Relaxed structures from a DFT study of the reaction O-H* + AlMe2(OiPr) → O-AlMe(OiPr)* + CH4 (first ligand exchange) on Ge(100)-(2×1), with one OH and one H on each dimer, and every OH on the same side of the row

They can include metastable forms and reference structures, such as a clean host or a free molecule. Learned potentials proposed many of the starting structures, and made any amorphous part.

A slab (AlC5Ge56H37O5), relaxed in r2SCAN+rVV10 with the first 32 atoms held:
104
Lattice="11.3135 0 0 0 11.3135 0 0 0 27.5" pbc="T T F"
H 3.679 0.85 6.012
H 9.329 0.845 6
H 4.81 1.982 6.005
H 10.466 1.981 6.005
H 0.845 3.673 6
H 6.507 3.678 6.011
H 1.98 4.81 6.005
H 7.639 4.811 6.005
H 3.673 6.502 6
H 9.335 6.507 6.012
H 4.809 7.637 6.005
H 10.467 7.639 6.005
H 0.85 9.335 6.012
H 6.502 9.33 6
H 1.982 10.467 6.005
H 7.637 10.466 6.005
Ge 2.828 0 6.94
Ge 8.485 0 6.94
Ge 0 2.828 6.94
Ge 5.657 2.828 6.94
Ge 2.828 5.657 6.94
Ge 8.485 5.657 6.94
Ge 0 8.485 6.94
Ge 5.657 8.485 6.94
Ge 1.414 1.414 8.354
Ge 7.071 1.414 8.354
Ge 4.243 4.243 8.354
Ge 9.899 4.243 8.354
Ge 1.414 7.071 8.354
Ge 7.071 7.071 8.354
Ge 4.243 9.899 8.354
Ge 9.899 9.899 8.354
Ge 11.289 0.02 9.76
Ge 8.494 2.805 9.761
Ge 2.81 2.853 9.76
Ge 0.023 5.651 9.765
Ge 5.631 5.675 9.762
Ge 2.842 8.453 9.759
Ge 8.468 8.507 9.761
Ge 5.689 11.296 9.759
Ge 4.267 1.432 11.084
Ge 7.056 4.236 11.098
Ge 9.91 7.093 11.106
Ge 1.396 9.878 11.085
Ge 9.886 1.407 11.246
Ge 1.427 4.26 11.247
Ge 4.227 7.056 11.256
Ge 7.078 9.899 11.253
Ge 8.505 5.639 12.429
Ge 2.871 11.272 12.387
Ge 5.638 2.85 12.509
Ge 11.303 8.508 12.52
Ge 11.305 2.845 12.661
Ge 5.655 8.471 12.682
Ge 8.484 11.312 12.73
Ge 2.821 5.658 12.754
Ge 1.504 1.323 13.854
Ge 7.149 6.979 13.943
Ge 7 1.491 14.023
Ge 9.834 4.312 13.995
Ge 4.173 9.951 13.985
Ge 4.32 4.206 14.115
Ge 1.322 7.145 14.061
Ge 9.952 9.855 14.108
Ge 3.352 2.208 15.168
Ge 0.624 10.835 15.221
Ge 5.154 0.471 15.262
Ge 8.002 3.331 15.272
Ge 6.273 5.151 15.303
Ge 10.76 6.167 15.29
Ge 8.969 7.924 15.265
Ge 2.334 9 15.286
H 2.312 5.34 16.169
H 5.466 0.091 16.715
H 8.43 2.968 16.701
H 11.062 5.771 16.739
H 2.712 8.709 16.744
O 0.548 0.394 16.828
O 2.618 2.442 16.875
O 6.101 5.8 16.948
O 8.427 8.332 16.924
H 1.885 1.813 17.038
H 3.586 6.149 17.078
C 2.703 5.511 17.181
H 7.757 7.697 17.215
H 5.651 5.097 17.492
H 0.23 11.161 17.555
H 6.291 2.267 17.679
H 1.941 6.096 17.706
O 4.869 3.685 18.058
Al 3.109 3.81 18.097
C 5.791 2.723 18.55
H 4.332 1.129 18.73
H 7.34 4.21 18.821
C 5.106 1.613 19.33
C 6.848 3.42 19.391
H 5.831 0.851 19.623
H 1.05 3.617 19.616
H 7.609 2.712 19.726
C 2.099 3.312 19.706
H 2.103 2.238 19.914
H 4.64 2.012 20.234
H 6.383 3.872 20.271
H 2.485 3.804 20.604

A slab (AlC5Ge56H37O5), relaxed in r2SCAN+rVV10 with the first 32 atoms held:
104
Lattice="11.3135 0 0 0 11.3135 0 0 0 27.5" pbc="T T F"
H 3.679 0.85 6.012
H 9.329 0.845 6
H 4.81 1.982 6.005
H 10.466 1.981 6.005
H 0.845 3.673 6
H 6.507 3.678 6.011
H 1.98 4.81 6.005
H 7.639 4.811 6.005
H 3.673 6.502 6
H 9.335 6.507 6.012
H 4.809 7.637 6.005
H 10.467 7.639 6.005
H 0.85 9.335 6.012
H 6.502 9.33 6
H 1.982 10.467 6.005
H 7.637 10.466 6.005
Ge 2.828 0 6.94
Ge 8.485 0 6.94
Ge 0 2.828 6.94
Ge 5.657 2.828 6.94
Ge 2.828 5.657 6.94
Ge 8.485 5.657 6.94
Ge 0 8.485 6.94
Ge 5.657 8.485 6.94
Ge 1.414 1.414 8.354
Ge 7.071 1.414 8.354
Ge 4.243 4.243 8.354
Ge 9.899 4.243 8.354
Ge 1.414 7.071 8.354
Ge 7.071 7.071 8.354
Ge 4.243 9.899 8.354
Ge 9.899 9.899 8.354
Ge 11.289 0.02 9.758
Ge 8.494 2.807 9.76
Ge 2.812 2.852 9.759
Ge 0.022 5.652 9.767
Ge 5.629 5.676 9.762
Ge 2.843 8.453 9.759
Ge 8.466 8.508 9.759
Ge 5.69 11.294 9.76
Ge 4.268 1.431 11.083
Ge 7.056 4.238 11.098
Ge 9.906 7.095 11.106
Ge 1.398 9.88 11.083
Ge 9.887 1.409 11.242
Ge 1.433 4.262 11.245
Ge 4.226 7.055 11.257
Ge 7.077 9.892 11.255
Ge 8.494 5.648 12.433
Ge 2.873 11.273 12.388
Ge 5.642 2.847 12.507
Ge 11.304 8.509 12.514
Ge 11.31 2.848 12.654
Ge 5.654 8.462 12.691
Ge 8.485 11.31 12.722
Ge 2.824 5.658 12.759
Ge 1.503 1.324 13.852
Ge 7.005 1.485 14.016
Ge 9.838 4.318 13.978
Ge 7.135 6.967 13.971
Ge 4.175 9.95 13.987
Ge 4.33 4.2 14.117
Ge 1.319 7.148 14.059
Ge 9.953 9.858 14.098
Ge 3.36 2.199 15.161
Ge 0.619 10.839 15.219
Ge 5.159 0.471 15.261
Ge 8.027 3.316 15.258
Ge 6.283 5.118 15.338
Ge 10.748 6.176 15.281
Ge 8.966 7.935 15.261
Ge 2.328 9.006 15.283
H 2.134 5.236 16.011
H 5.455 0.115 16.724
H 8.501 2.938 16.664
H 11.037 5.78 16.734
H 3.581 6.003 16.681
H 2.706 8.72 16.742
O 0.541 0.402 16.824
O 2.654 2.413 16.886
C 2.653 5.485 16.943
O 8.454 8.371 16.923
H 1.91 1.793 17.04
O 6.095 5.725 16.995
H 7.804 7.731 17.246
H 2.019 6.211 17.464
H 0.213 11.173 17.55
H 5.633 5.042 17.557
H 6.63 1.984 17.971
Al 2.977 3.881 18.04
O 4.723 3.791 18.284
H 7.331 3.424 18.729
C 6.688 2.557 18.898
H 0.777 3.319 19.234
C 5.308 3.015 19.328
H 4.684 2.124 19.501
C 1.816 3.444 19.561
H 7.15 1.93 19.663
H 2.097 2.519 20.075
H 1.804 4.232 20.319
H 5.973 4.722 20.455
C 5.362 3.83 20.611
H 4.36 4.145 20.908
H 5.796 3.25 21.428

A slab (AlC5Ge56H37O5), relaxed in r2SCAN+rVV10 with the first 32 atoms held:
104
Lattice="11.3135 0 0 0 11.3135 0 0 0 27.5" pbc="T T F"
H 3.679 0.85 6.012
H 9.329 0.845 6
H 4.81 1.982 6.005
H 10.466 1.981 6.005
H 0.845 3.673 6
H 6.507 3.678 6.011
H 1.98 4.81 6.005
H 7.639 4.811 6.005
H 3.673 6.502 6
H 9.335 6.507 6.012
H 4.809 7.637 6.005
H 10.467 7.639 6.005
H 0.85 9.335 6.012
H 6.502 9.33 6
H 1.982 10.467 6.005
H 7.637 10.466 6.005
Ge 2.828 0 6.94
Ge 8.485 0 6.94
Ge 0 2.828 6.94
Ge 5.657 2.828 6.94
Ge 2.828 5.657 6.94
Ge 8.485 5.657 6.94
Ge 0 8.485 6.94
Ge 5.657 8.485 6.94
Ge 1.414 1.414 8.354
Ge 7.071 1.414 8.354
Ge 4.243 4.243 8.354
Ge 9.899 4.243 8.354
Ge 1.414 7.071 8.354
Ge 7.071 7.071 8.354
Ge 4.243 9.899 8.354
Ge 9.899 9.899 8.354
Ge 11.289 0.02 9.758
Ge 8.497 2.804 9.76
Ge 2.809 2.854 9.76
Ge 0.024 5.65 9.765
Ge 5.63 5.674 9.76
Ge 2.839 8.455 9.76
Ge 8.469 8.506 9.76
Ge 5.689 11.297 9.759
Ge 4.265 1.432 11.083
Ge 7.059 4.235 11.092
Ge 9.913 7.093 11.105
Ge 1.393 9.882 11.087
Ge 9.893 1.41 11.246
Ge 1.426 4.258 11.25
Ge 7.081 9.9 11.25
Ge 4.222 7.051 11.251
Ge 8.508 5.635 12.424
Ge 2.866 11.279 12.392
Ge 5.642 2.849 12.502
Ge 11.302 8.509 12.522
Ge 8.492 -0.001 12.724
Ge 11.309 2.846 12.672
Ge 5.652 8.466 12.666
Ge 2.818 5.655 12.757
Ge 1.508 1.327 13.878
Ge 7.145 6.977 13.923
Ge 7.006 1.489 14.01
Ge 9.832 4.314 14.003
Ge 4.174 9.941 13.969
Ge 4.327 4.201 14.112
Ge 1.317 7.142 14.063
Ge 9.953 9.859 14.11
Ge 5.173 0.448 15.24
Ge 3.387 2.192 15.171
Ge 0.628 10.83 15.233
Ge 7.995 3.329 15.274
Ge 6.276 5.157 15.298
Ge 10.741 6.183 15.292
Ge 8.949 7.931 15.255
Ge 2.338 8.996 15.28
H 2.094 5.174 16.092
H 5.478 0.062 16.69
H 8.407 2.953 16.705
H 11.027 5.799 16.747
H 3.545 6.009 16.664
H 2.728 8.707 16.736
O 0.561 0.369 16.848
O 2.758 2.409 16.929
O 6.094 5.852 16.922
O 8.384 8.325 16.91
C 2.659 5.454 16.988
H 2.018 1.797 17.111
H 7.71 7.684 17.18
H 5.666 5.175 17.518
H 2.029 6.16 17.539
H 0.229 11.131 17.565
Al 3.116 3.88 18.084
H 6.505 1.772 18.17
O 4.872 3.895 18.277
H 7.493 4.068 18.773
H 4.947 1.289 18.86
C 5.869 1.839 19.057
C 5.571 3.295 19.367
H 1.018 3.371 19.487
C 6.838 4.084 19.647
C 2.095 3.395 19.685
H 6.387 1.356 19.888
H 6.602 5.124 19.876
H 2.363 2.411 20.085
H 4.93 3.337 20.26
H 7.383 3.659 20.492
H 2.24 4.112 20.499

A slab (AlC5Ge56H37O5), relaxed in r2SCAN+rVV10 with the first 32 atoms held:
104
Lattice="11.3135 0 0 0 11.3135 0 0 0 27.5" pbc="T T F"
H 3.678 0.85 6.012
H 9.329 0.845 6
H 4.81 1.982 6.005
H 10.466 1.981 6.005
H 0.845 3.673 6
H 6.507 3.678 6.011
H 1.98 4.81 6.005
H 7.639 4.81 6.005
H 3.673 6.502 6
H 9.335 6.507 6.012
H 4.809 7.638 6.005
H 10.467 7.639 6.005
H 0.85 9.335 6.012
H 6.502 9.33 6
H 1.982 10.467 6.005
H 7.637 10.466 6.005
Ge 2.828 0 6.94
Ge 8.485 0 6.94
Ge 0 2.828 6.94
Ge 5.657 2.828 6.94
Ge 2.828 5.657 6.94
Ge 8.485 5.657 6.94
Ge 0 8.485 6.94
Ge 5.657 8.485 6.94
Ge 1.414 1.414 8.354
Ge 7.071 1.414 8.354
Ge 4.243 4.243 8.354
Ge 9.899 4.243 8.354
Ge 1.414 7.071 8.354
Ge 7.071 7.071 8.354
Ge 4.243 9.899 8.354
Ge 9.899 9.899 8.354
Ge 11.289 0.02 9.759
Ge 8.495 2.805 9.759
Ge 2.811 2.853 9.759
Ge 0.024 5.65 9.764
Ge 5.631 5.675 9.762
Ge 2.842 8.453 9.758
Ge 8.468 8.507 9.76
Ge 5.689 11.297 9.758
Ge 4.268 1.432 11.083
Ge 7.057 4.234 11.096
Ge 9.912 7.093 11.102
Ge 1.397 9.879 11.084
Ge 9.889 1.41 11.244
Ge 1.428 4.26 11.247
Ge 4.224 7.054 11.254
Ge 7.079 9.899 11.251
Ge 8.508 5.638 12.423
Ge 2.872 11.272 12.387
Ge 5.638 2.85 12.507
Ge 11.303 8.508 12.517
Ge 8.487 0 12.724
Ge 11.308 2.846 12.663
Ge 5.653 8.469 12.675
Ge 2.82 5.656 12.756
Ge 1.507 1.322 13.856
Ge 7.147 6.977 13.93
Ge 7.004 1.49 14.017
Ge 9.836 4.316 13.995
Ge 4.175 9.946 13.981
Ge 4.322 4.203 14.116
Ge 1.318 7.145 14.06
Ge 9.953 9.858 14.101
Ge 3.365 2.195 15.165
Ge 0.624 10.834 15.219
Ge 5.167 0.459 15.257
Ge 8.004 3.33 15.268
Ge 6.277 5.152 15.297
Ge 10.748 6.179 15.291
Ge 8.956 7.934 15.256
Ge 2.333 8.999 15.283
H 2.167 5.238 16.144
H 5.473 0.087 16.714
H 8.434 2.965 16.696
H 11.048 5.788 16.742
H 2.713 8.707 16.74
O 0.544 0.39 16.827
H 3.585 6.055 16.807
O 2.653 2.413 16.884
O 6.106 5.82 16.934
O 8.392 8.359 16.903
H 1.909 1.797 17.045
C 2.697 5.475 17.075
H 7.726 7.718 17.193
H 5.658 5.123 17.487
H 2.037 6.144 17.637
H 0.216 11.159 17.551
H 6.277 2.272 17.679
O 4.879 3.714 18.063
Al 3.118 3.821 18.07
C 5.802 2.75 18.552
H 4.335 1.171 18.79
H 7.369 4.227 18.765
C 5.121 1.663 19.367
C 6.884 3.45 19.358
H 1.033 3.635 19.551
H 5.846 0.902 19.665
H 7.646 2.739 19.683
C 2.089 3.374 19.679
H 2.126 2.314 19.946
H 6.444 3.917 20.243
H 4.673 2.086 20.269
H 2.438 3.929 20.557

A slab (AlC4Ge56H33O5), relaxed in r2SCAN+rVV10 with the first 32 atoms held:
99
Lattice="11.3135 0 0 0 11.3135 0 0 0 27.5" pbc="T T F"
H 3.679 0.85 6.012
H 9.329 0.845 6
H 4.81 1.982 6.005
H 10.466 1.981 6.005
H 0.845 3.673 6
H 6.507 3.678 6.011
H 1.98 4.81 6.005
H 7.639 4.811 6.005
H 3.673 6.502 6
H 9.335 6.507 6.012
H 4.809 7.637 6.005
H 10.467 7.639 6.005
H 0.85 9.335 6.012
H 6.502 9.33 6
H 1.982 10.467 6.005
H 7.637 10.466 6.005
Ge 2.828 0 6.94
Ge 8.485 0 6.94
Ge 0 2.828 6.94
Ge 5.657 2.828 6.94
Ge 2.828 5.657 6.94
Ge 8.485 5.657 6.94
Ge 0 8.485 6.94
Ge 5.657 8.485 6.94
Ge 1.414 1.414 8.354
Ge 7.071 1.414 8.354
Ge 4.243 4.243 8.354
Ge 9.899 4.243 8.354
Ge 1.414 7.071 8.354
Ge 7.071 7.071 8.354
Ge 4.243 9.899 8.354
Ge 9.899 9.899 8.354
Ge 11.294 0.017 9.763
Ge 8.503 2.795 9.757
Ge 2.809 2.85 9.761
Ge 0.03 5.642 9.758
Ge 5.634 5.678 9.76
Ge 2.835 8.465 9.763
Ge 8.464 8.509 9.76
Ge 5.681 11.304 9.761
Ge 4.249 1.427 11.1
Ge 7.062 4.226 11.08
Ge 9.919 7.089 11.084
Ge 1.399 9.891 11.11
Ge 4.23 7.067 11.244
Ge 7.076 9.912 11.248
Ge 9.893 1.4 11.253
Ge 1.421 4.246 11.251
Ge 8.532 5.614 12.395
Ge 2.859 11.287 12.444
Ge 5.645 2.851 12.495
Ge 11.284 8.506 12.513
Ge 0.004 2.821 12.684
Ge 2.821 5.666 12.725
Ge 5.643 8.495 12.672
Ge 8.488 11.306 12.738
Ge 1.505 1.333 13.945
Ge 7.193 7.008 13.858
Ge 6.987 1.487 14.017
Ge 9.855 4.313 13.998
Ge 1.329 7.148 14.024
Ge 4.183 9.963 14.03
Ge 4.289 4.189 14.083
Ge 9.933 9.823 14.122
Ge 6.291 5.161 15.145
Ge 0.582 10.808 15.249
Ge 5.147 0.512 15.294
Ge 3.34 2.26 15.273
Ge 8.002 3.333 15.256
Ge 10.804 6.157 15.289
Ge 8.962 7.869 15.303
Ge 2.318 8.992 15.284
H 5.52 0.155 16.738
H 8.325 3.024 16.726
H 11.187 5.749 16.718
H 2.667 8.636 16.735
O 0.376 0.228 16.887
O 2.826 2.711 16.928
O 6.145 5.914 16.868
O 8.276 8.055 16.893
H 2.148 2.098 17.241
H 5.085 8.998 17.319
H 0.017 10.923 17.533
H 5.995 5.25 17.557
H 8.878 5.294 17.939
Al 6.984 7.38 17.856
C 5.53 8.612 18.242
H 4.725 8.142 18.815
H 5.87 9.48 18.814
C 8.693 5.534 19.007
H 10.09 7.175 18.976
O 7.556 6.362 19.127
H 7.559 3.721 19.338
H 10.817 5.626 19.453
C 9.925 6.252 19.536
H 9.294 3.551 19.651
C 8.44 4.227 19.739
H 9.775 6.509 20.587
H 8.259 4.427 20.797

A slab (AlC4Ge56H33O5), relaxed in r2SCAN+rVV10 with the first 32 atoms held:
99
Lattice="11.3135 0 0 0 11.3135 0 0 0 27.5" pbc="T T F"
H 3.679 0.85 6.012
H 9.329 0.845 6
H 4.81 1.982 6.005
H 10.466 1.981 6.005
H 0.845 3.673 6
H 6.507 3.678 6.011
H 1.98 4.81 6.005
H 7.639 4.811 6.005
H 3.673 6.502 6
H 9.335 6.507 6.012
H 4.809 7.637 6.005
H 10.467 7.639 6.005
H 0.85 9.335 6.012
H 6.502 9.33 6
H 1.982 10.467 6.005
H 7.637 10.466 6.005
Ge 2.828 0 6.94
Ge 8.485 0 6.94
Ge 0 2.828 6.94
Ge 5.657 2.828 6.94
Ge 2.828 5.657 6.94
Ge 8.485 5.657 6.94
Ge 0 8.485 6.94
Ge 5.657 8.485 6.94
Ge 1.414 1.414 8.354
Ge 7.071 1.414 8.354
Ge 4.243 4.243 8.354
Ge 9.899 4.243 8.354
Ge 1.414 7.071 8.354
Ge 7.071 7.071 8.354
Ge 4.243 9.899 8.354
Ge 9.899 9.899 8.354
Ge 11.294 0.017 9.761
Ge 8.501 2.796 9.759
Ge 2.809 2.85 9.759
Ge 0.03 5.643 9.759
Ge 5.635 5.678 9.759
Ge 2.836 8.463 9.764
Ge 8.463 8.507 9.759
Ge 5.681 11.303 9.763
Ge 4.249 1.429 11.098
Ge 7.063 4.231 11.083
Ge 9.916 7.088 11.086
Ge 1.398 9.891 11.106
Ge 9.892 1.398 11.25
Ge 1.426 4.249 11.249
Ge 4.235 7.067 11.246
Ge 7.074 9.905 11.249
Ge 8.529 5.619 12.407
Ge 2.861 11.285 12.439
Ge 5.64 2.858 12.495
Ge 11.281 8.508 12.509
Ge 0.006 2.82 12.673
Ge 2.83 5.667 12.727
Ge 5.647 8.49 12.684
Ge 8.487 11.298 12.73
Ge 1.505 1.334 13.931
Ge 7.194 7.005 13.889
Ge 6.982 1.479 13.997
Ge 9.863 4.307 13.993
Ge 1.334 7.152 14.013
Ge 4.18 9.965 14.032
Ge 4.293 4.193 14.101
Ge 9.93 9.822 14.123
Ge 8.017 3.303 15.238
Ge 6.313 5.138 15.171
Ge 0.578 10.817 15.238
Ge 5.143 0.52 15.286
Ge 3.332 2.26 15.269
Ge 10.822 6.149 15.278
Ge 8.985 7.859 15.32
Ge 2.307 8.999 15.278
H 5.525 0.183 16.731
H 8.335 2.967 16.7
H 11.211 5.751 16.708
H 2.634 8.642 16.733
O 0.376 0.247 16.873
O 2.8 2.683 16.925
O 6.249 5.849 16.921
O 8.364 8.006 16.942
H 5.117 8.934 16.854
H 2.112 2.068 17.215
H 0.024 10.945 17.525
H 6.235 5.174 17.616
Al 6.959 7.427 17.809
C 5.455 8.66 17.859
H 9.058 5.03 17.953
H 4.596 8.229 18.38
H 5.711 9.592 18.37
C 9.026 4.89 19.037
H 8.29 4.113 19.266
O 7.371 6.62 19.271
H 10.009 4.538 19.359
H 9.395 6.949 19.474
C 8.636 6.191 19.727
C 8.591 6.034 21.237
H 7.853 5.276 21.509
H 9.564 5.731 21.631
H 8.301 6.974 21.705

A slab (AlC4Ge56H33O5), relaxed in r2SCAN+rVV10 with the first 32 atoms held:
99
Lattice="11.3135 0 0 0 11.3135 0 0 0 27.5" pbc="T T F"
H 3.679 0.85 6.012
H 9.329 0.845 6
H 4.81 1.982 6.005
H 10.466 1.981 6.005
H 0.845 3.673 6
H 6.507 3.678 6.011
H 1.98 4.81 6.005
H 7.639 4.811 6.005
H 3.673 6.502 6
H 9.335 6.507 6.012
H 4.809 7.637 6.005
H 10.467 7.639 6.005
H 0.85 9.335 6.012
H 6.502 9.33 6
H 1.982 10.467 6.005
H 7.637 10.466 6.005
Ge 2.828 0 6.94
Ge 8.485 0 6.94
Ge 0 2.828 6.94
Ge 5.657 2.828 6.94
Ge 2.828 5.657 6.94
Ge 8.485 5.657 6.94
Ge 0 8.485 6.94
Ge 5.657 8.485 6.94
Ge 1.414 1.414 8.354
Ge 7.071 1.414 8.354
Ge 4.243 4.243 8.354
Ge 9.899 4.243 8.354
Ge 1.414 7.071 8.354
Ge 7.071 7.071 8.354
Ge 4.243 9.899 8.354
Ge 9.899 9.899 8.354
Ge 11.293 0.023 9.761
Ge 2.807 2.847 9.764
Ge 8.509 2.819 9.762
Ge 0.019 5.621 9.756
Ge 5.635 5.681 9.761
Ge 2.859 8.471 9.759
Ge 8.463 8.506 9.76
Ge 5.661 11.294 9.764
Ge 4.223 1.406 11.111
Ge 7.075 4.257 11.096
Ge 9.894 7.053 11.077
Ge 1.435 9.916 11.086
Ge 9.905 1.425 11.248
Ge 7.058 9.896 11.242
Ge 1.407 4.23 11.257
Ge 4.247 7.075 11.254
Ge 5.685 2.805 12.44
Ge 0.052 8.434 12.396
Ge 2.795 0.022 12.517
Ge 8.475 5.679 12.489
Ge 8.475 0.006 12.672
Ge 11.311 2.822 12.738
Ge 2.827 5.655 12.692
Ge 5.645 8.502 12.725
Ge 4.332 4.162 13.943
Ge 10.027 9.827 13.851
Ge 7.013 1.481 14.02
Ge 9.817 4.325 14.014
Ge 1.367 7.143 14.018
Ge 4.145 9.973 14.031
Ge 1.441 1.341 14.126
Ge 7.118 7.021 14.073
Ge 9.115 7.986 15.149
Ge 3.407 2.326 15.249
Ge 5.149 0.51 15.275
Ge 7.975 3.342 15.287
Ge 6.168 5.095 15.265
Ge 10.831 6.157 15.274
Ge 2.313 8.988 15.314
Ge 0.465 10.701 15.307
H 5.517 0.16 16.727
H 8.345 2.972 16.732
H 11.162 5.78 16.716
H 2.73 8.597 16.732
O 8.884 8.824 16.846
O 3.19 3.061 16.887
O 5.647 5.58 16.912
O 10.997 10.888 16.861
H 4.944 4.994 17.224
H 8.255 8.359 17.412
H 2.792 2.451 17.518
Al 10.29 9.664 17.886
O 0.08 8.34 18.065
H 1.625 6.181 18.253
H 10.413 5.927 18.785
H 2.49 7.59 18.881
C 1.684 6.885 19.088
C 0.363 7.62 19.248
H 8.619 11.127 19.159
C 9.338 10.354 19.444
C 10.542 6.657 19.586
H 9.602 7.199 19.716
H 1.935 6.328 19.993
H 8.787 9.592 20.004
H 0.465 8.325 20.09
H 10.03 10.818 20.154
H 10.746 6.117 20.513

A slab (AlC4Ge56H33O5), relaxed in r2SCAN+rVV10 with the first 32 atoms held:
99
Lattice="11.3135 0 0 0 11.3135 0 0 0 27.5" pbc="T T F"
H 3.678 0.85 6.012
H 9.329 0.845 6
H 4.81 1.982 6.005
H 10.466 1.981 6.005
H 0.845 3.673 6
H 6.507 3.678 6.011
H 1.98 4.81 6.005
H 7.639 4.81 6.005
H 3.673 6.502 6
H 9.335 6.507 6.012
H 4.809 7.638 6.005
H 10.467 7.639 6.005
H 0.85 9.335 6.012
H 6.502 9.33 6
H 1.982 10.467 6.005
H 7.637 10.466 6.005
Ge 2.828 0 6.94
Ge 8.485 0 6.94
Ge 0 2.828 6.94
Ge 5.657 2.828 6.94
Ge 2.828 5.657 6.94
Ge 8.485 5.657 6.94
Ge 0 8.485 6.94
Ge 5.657 8.485 6.94
Ge 1.414 1.414 8.354
Ge 7.071 1.414 8.354
Ge 4.243 4.243 8.354
Ge 9.899 4.243 8.354
Ge 1.414 7.071 8.354
Ge 7.071 7.071 8.354
Ge 4.243 9.899 8.354
Ge 9.899 9.899 8.354
Ge 11.293 0.021 9.76
Ge 2.807 2.849 9.763
Ge 8.51 2.818 9.761
Ge 0.019 5.622 9.756
Ge 5.634 5.681 9.761
Ge 2.86 8.47 9.757
Ge 8.463 8.506 9.759
Ge 5.662 11.294 9.763
Ge 4.223 1.408 11.108
Ge 7.076 4.257 11.095
Ge 9.895 7.054 11.077
Ge 1.436 9.915 11.085
Ge 9.906 1.424 11.247
Ge 7.059 9.896 11.242
Ge 1.409 4.232 11.257
Ge 4.246 7.075 11.254
Ge 5.686 2.805 12.438
Ge 0.057 8.432 12.397
Ge 2.797 0.022 12.513
Ge 8.476 5.679 12.487
Ge 8.478 0.003 12.671
Ge 11.311 2.824 12.734
Ge 2.827 5.656 12.697
Ge 5.643 8.503 12.722
Ge 4.337 4.164 13.945
Ge 10.034 9.826 13.85
Ge 7.014 1.478 14.016
Ge 9.823 4.328 14.012
Ge 1.365 7.142 14.025
Ge 4.142 9.972 14.028
Ge 1.445 1.346 14.119
Ge 7.115 7.02 14.069
Ge 9.112 7.984 15.142
Ge 3.41 2.326 15.246
Ge 5.15 0.508 15.27
Ge 7.982 3.337 15.279
Ge 6.178 5.091 15.265
Ge 10.829 6.158 15.286
Ge 2.307 8.994 15.315
Ge 0.465 10.719 15.31
H 5.52 0.157 16.722
H 8.349 2.967 16.724
H 11.155 5.737 16.717
H 2.777 8.579 16.711
O 8.872 8.854 16.822
O 3.19 3.054 16.888
O 5.67 5.564 16.922
O 10.985 10.932 16.859
H 4.972 4.973 17.233
H 8.221 8.423 17.39
H 2.745 2.459 17.501
O 0.115 8.294 17.739
Al 10.328 9.629 17.826
H 1.47 6.838 18.137
C 0.821 7.534 18.692
H 10.528 6.103 18.927
H 2.371 9.026 18.931
H 8.798 11.039 19.311
C 9.456 10.182 19.482
C 11.178 6.718 19.552
C 1.707 8.425 19.554
H 8.846 9.397 19.94
H 10.551 7.384 20.15
H 0.409 6.06 20.233
H 2.318 7.829 20.236
H 1.091 9.101 20.152
H 10.18 10.493 20.242

A slab (AlC4Ge56H33O5), relaxed in r2SCAN+rVV10 with the first 32 atoms held:
99
Lattice="11.3135 0 0 0 11.3135 0 0 0 27.5" pbc="T T F"
H 3.679 0.85 6.012
H 9.329 0.845 6
H 4.81 1.982 6.005
H 10.466 1.981 6.005
H 0.845 3.673 6
H 6.507 3.678 6.011
H 1.98 4.81 6.005
H 7.639 4.811 6.005
H 3.673 6.502 6
H 9.335 6.507 6.012
H 4.809 7.637 6.005
H 10.467 7.639 6.005
H 0.85 9.335 6.012
H 6.502 9.33 6
H 1.982 10.467 6.005
H 7.637 10.466 6.005
Ge 2.828 0 6.94
Ge 8.485 0 6.94
Ge 0 2.828 6.94
Ge 5.657 2.828 6.94
Ge 2.828 5.657 6.94
Ge 8.485 5.657 6.94
Ge 0 8.485 6.94
Ge 5.657 8.485 6.94
Ge 1.414 1.414 8.354
Ge 7.071 1.414 8.354
Ge 4.243 4.243 8.354
Ge 9.899 4.243 8.354
Ge 1.414 7.071 8.354
Ge 7.071 7.071 8.354
Ge 4.243 9.899 8.354
Ge 9.899 9.899 8.354
Ge 11.295 0.021 9.762
Ge 2.804 2.849 9.76
Ge 8.514 2.803 9.757
Ge 0.016 5.639 9.76
Ge 5.635 5.68 9.759
Ge 2.842 8.473 9.765
Ge 8.464 8.504 9.761
Ge 5.678 11.289 9.757
Ge 4.241 1.408 11.082
Ge 7.082 4.244 11.076
Ge 9.899 7.075 11.099
Ge 1.412 9.909 11.11
Ge 1.404 4.24 11.247
Ge 4.236 7.073 11.245
Ge 7.071 9.897 11.25
Ge 9.908 1.413 11.255
Ge 5.674 2.817 12.424
Ge 2.841 0.007 12.478
Ge 8.494 5.643 12.46
Ge 11.31 8.487 12.476
Ge 0.006 2.827 12.721
Ge 2.815 5.659 12.692
Ge 5.65 8.484 12.702
Ge 8.492 11.307 12.703
Ge 4.318 4.16 13.944
Ge 1.501 1.35 14.038
Ge 7.006 1.488 13.984
Ge 9.828 4.311 14.028
Ge 7.135 6.987 13.989
Ge 1.335 7.138 14.017
Ge 9.959 9.824 14.033
Ge 4.172 9.965 14.023
Ge 6.171 5.11 15.222
Ge 5.177 0.502 15.263
Ge 3.43 2.315 15.263
Ge 7.952 3.339 15.265
Ge 10.791 6.176 15.287
Ge 8.995 7.94 15.262
Ge 2.315 8.985 15.283
Ge 0.536 10.77 15.273
H 5.596 0.14 16.695
H 8.28 2.959 16.716
H 11.168 5.816 16.733
H 2.688 8.592 16.721
O 3.175 3.031 16.893
O 5.711 5.632 16.881
O 8.502 8.445 16.913
O 0.1 11.286 16.911
H 5.028 5.047 17.232
H 7.852 7.829 17.273
H 10.709 3.341 17.443
H 3.006 2.357 17.584
H 3.326 10.9 17.671
Al 0.645 1.21 17.934
C 10.942 2.79 18.359
O 2.218 1.064 18.592
C 3.081 11.24 18.689
H 9.986 2.56 18.836
H 4.821 1.194 18.853
H 1.472 9.809 18.897
H 0.189 3.459 19.015
C 4.357 0.36 19.382
C 2.381 10.111 19.423
H 5.075 10.852 19.42
H 3.03 9.237 19.498
H 4.135 0.681 20.402
H 2.117 10.433 20.433
